Relaxed structures from a DFT study of Ga on In's site next to Ga on In's site in In2O3 (Ia-3); on the In site with 6 O at a mean 2.18 Å and the In site with 6 O at a mean 2.19 Å

They can include metastable forms, forms that only their symmetry keeps from distorting, and reference structures, such as a clean host or a free molecule. Many lattices were held, and may come from another functional. Learned potentials proposed many of the starting structures, and made any amorphous part.

A supercell with the defect (2 Ga, 62 In and 96 O atoms, charge +1, net moment 1 μB), relaxed in HSE06:
160
Lattice="0 -10.157 -10.157 0 -10.157 10.157 -10.157 0 10.157" pbc="T T T"
In -2.173 -10.174 -7.634
O -0.972 -11.579 -6.438
O -1.422 -8.814 -6.079
In -2.544 -12.359 -5.079
In -0.006 -10.159 -5.074
O -1.418 -13.902 -4.104
O -3.675 -8.809 -4.116
O -4.128 -11.573 -3.733
O -1.36 -11.133 -3.661
O -0.965 -6.494 -3.745
In -0.002 -12.706 -2.881
In -2.189 -15.257 -2.535
In -2.9 -10.156 -2.543
In -2.195 -5.08 -2.546
In -0.012 -17.866 -2.181
In -5.123 -12.681 -2.205
In 0 -7.612 -2.195
O -6.652 -11.068 -1.5
O -3.734 -14.257 -1.43
O -1.359 -9.183 -1.422
O -4.123 -8.738 -1.351
O -0.965 -13.841 -1.341
O -0.933 -3.619 -1.348
O -1.409 -16.625 -0.975
O -3.748 -11.498 -0.975
O -1.417 -6.406 -0.975
In 0 -15.264 -0.001
In -5.074 -15.23 -0.005
In -2.554 -13.039 -0.01
In -7.624 -12.305 0.016
In -0.004 -10.156 -0.003
In -5.123 -10.129 -0.026
In -2.542 -7.958 0
In -5.076 -5.076 0.002
In -2.523 -2.854 -0.002
Ga -0.043 -20.277 0.066
O -1.348 -1.28 0.896
O -3.646 -16.585 0.966
O -1.439 -11.5 0.961
O -6.515 -8.807 0.959
O -3.648 -6.413 0.968
O -0.859 -18.963 1.289
O -4.115 -13.806 1.337
O -6.069 -11.554 1.322
O -8.867 -11.011 1.333
O -0.969 -8.731 1.345
O -4.097 -3.644 1.34
O -1.343 -14.266 1.414
O -3.746 -9.182 1.409
O -6.421 -6.057 1.412
O -1.337 -4.071 1.411
In -0.002 -12.698 2.19
In -5.074 -7.608 2.195
In -2.882 -15.234 2.531
In -7.297 -10.14 2.531
In -2.192 -10.145 2.538
In -2.874 -5.066 2.535
In -5.083 -12.687 2.872
In -10.138 -7.635 2.87
In 0 -7.61 2.884
In -5.082 -2.542 2.885
O -1.333 -16.216 3.637
O -3.733 -11.12 3.647
O -4.104 -16.651 3.731
O -6.419 -14.258 3.654
O -9.185 -13.803 3.728
O -0.941 -11.563 3.747
O -8.813 -9.19 3.676
O -6.052 -8.734 3.725
O -4.099 -6.498 3.734
O -1.34 -6.041 3.655
O -6.42 -4.096 3.666
O -3.737 -0.976 3.653
O -3.655 -13.885 4.094
O -6.505 -11.495 4.089
O -1.402 -8.81 4.118
O -8.726 -6.417 4.093
O -3.657 -3.737 4.11
In -2.536 -17.431 5.064
In -5.072 -15.227 5.074
In -7.617 -13.041 5.079
In -2.546 -12.34 5.057
In -5.077 -10.154 5.078
In -7.614 -7.96 5.083
In -2.536 -7.276 5.079
In -5.077 -5.084 5.075
In 0.001 -5.083 5.082
In -7.607 -2.855 5.116
O -6.486 -16.586 6.045
O -1.432 -13.893 6.031
O -8.744 -11.509 6.05
O -3.643 -8.823 6.061
O -6.501 -6.421 6.054
O -6.052 -13.82 6.422
O -4.096 -11.579 6.423
O -9.191 -8.738 6.426
O -0.957 -6.54 6.431
O -6.053 -3.666 6.424
O -6.457 -19.359 6.55
O -3.728 -16.204 6.491
O -8.812 -14.283 6.513
O -1.331 -11.118 6.479
O -6.419 -9.187 6.501
O -3.732 -6.055 6.5
O -8.819 -4.076 6.489
In -0.031 -12.7 7.207
In -5.073 -17.762 7.271
In -5.069 -7.621 7.278
In -7.277 -15.257 7.621
In -7.964 -10.158 7.619
In -2.866 -10.17 7.638
In -7.274 -5.073 7.618
In -5.08 -12.701 7.959
O -8.809 -16.321 8.732
O -3.714 -14.258 8.737
O -6.424 -11.129 8.741
O -8.811 -6.032 8.734
O -6.052 -16.667 8.815
O -9.194 -11.578 8.812
O -1.288 -9.29 8.835
O -4.081 -8.739 8.817
O -6.046 -6.488 8.812
O -9.51 -1.502 9.009
O -8.747 -19.248 9.123
O -6.504 -13.902 9.182
O -3.666 -11.503 9.191
O -8.739 -8.804 9.191
O -6.507 -3.693 9.187
In -7.63 -17.486 10.138
In -7.621 -12.356 10.155
In -5.077 -10.157 10.159
In -2.516 -7.991 10.171
In -7.614 -7.265 10.158
In -10.151 -5.065 10.159
O -8.739 -13.908 11.124
O -6.486 -8.806 11.133
O -8.729 -3.69 11.126
O -9.174 -16.683 11.483
O -6.053 -11.573 11.51
O -9.185 -6.478 11.501
O -8.818 -11.129 11.573
O -3.703 -9.186 11.583
O -6.421 -6.04 11.574
In -10.141 -2.501 12.329
In -5.07 -7.611 12.351
In -7.945 -15.231 12.692
In -7.277 -10.156 12.692
In -7.96 -5.065 12.697
O -8.806 -9.192 13.835
O -9.172 -13.781 13.91
O -6.044 -8.737 13.902
O -6.528 -11.489 14.285
O -8.734 -6.421 14.263
In -10.152 -15.239 15.212
In -5.083 -10.159 15.235
In -7.606 -7.949 15.227
In -10.131 -10.139 15.265
O -8.641 -11.408 16.469
O -9.107 -8.767 16.623
Ga -7.87 -10.021 17.685
